Computed values

Within r2SCAN, orthorhombic AgAl3Sc (Cmmm) is found to have a bulk modulus of 90 GPa.

α-disodium disulfide (P-62m) was studied in HSE06, where its calculated band gap equals 1.91 eV.

Within r2SCAN, tetragonal Au2Co3Ta4 (I4/mmm) is found to have a volume of 15.3 Å³/atom.

Within r2SCAN, the (012) facet of monoclinic Ba2O11Te2V2 (P21/m) is found to have a surface energy per unit area of 0.44 J/m².

BSe (R-3m) was studied in vdW-DF-cx, where its magnetic moment equals 0.00 μ_B/atom.

BaP2N4 (P6322) was studied in r2SCAN+rVV10, where its bulk modulus equals 161 GPa.

Within r2SCAN, the (110) facet of orthorhombic AsB6P5 (C222) (another cut) is found to have a surface energy per unit area of 2.64 J/m².

LiMoPd3 (I4mm) was studied in r2SCAN, where its volume equals 14.3 Å³/atom.

The (111) facet of full-Heusler Fe2SiTi (no spin) was studied in r2SCAN (remark: may be polar), where its surface energy per unit area equals 3.51 J/m².

orthorhombic SrTe4Y2 (Pnma) was studied in r2SCAN+rVV10, where its shear modulus equals 21 GPa and its Young's modulus equals 55 GPa.

Within PET-MAD corrected by r2SCAN, by classical dynamics, triclinic Bi8La10O27 (P1) (element: O, temperature: 1200, vacancies: 2) is found to have a log₁₀ D_tr of O (or upper bound) at 1200 K for a vacancy fraction of 2% on its sublattice (classical MD, DFT-corrected potential) of -6.04 cm²/s and a log O-ion conductivity (or upper bound) at 1200 K with 2% O vacancies of -0.48 log₁₀ of S/cm.

rhombohedral Mo3Nb2O14 (R-3m) was studied in HSE06, where its E_f equals -2.18 eV per atom.

Within r2SCAN, the (10-12) facet of trigonal Mn4NaO12Sr3 (P-3m1) is found to have a surface energy per unit area of 0.96 J/m².

Within HSEsol, monoclinic FMg16NaTe31Zn15 (Cm) is found to have a calculated band gap of 2.38 eV.

BiAsO3 (P21212) was studied in r2SCAN, where its volumetric mass density equals 6.52 g/cm³ and its atomization energy per atom equals 3.99 eV per atom.

The (110) surface of TaNi2Ru (Cmcm) was studied in r2SCAN, where its surface energy per unit area equals 2.66 J/m².